Calculated properties

Q: What does PBE give for SrHfP6 (#8)?
A: The V/N is 20 Å³ per atom.

Task: estimate the LDA result for TiZrN2 (#187) (+2% biaxial strain in the (10-10) plane).
Answer: V/N 11 Å³ per atom

Task: estimate the MACE-MPA-0 (machine-learned potential) result for PtNiSi (#156).
Answer: V/N 14 Å³ per atom

Q: What does MACE-MPA-0 (machine-learned potential) give for Ir5Sn7 (#107) (+3% uniaxial strain along [001])?
A: The V/N is 21 Å³ per atom.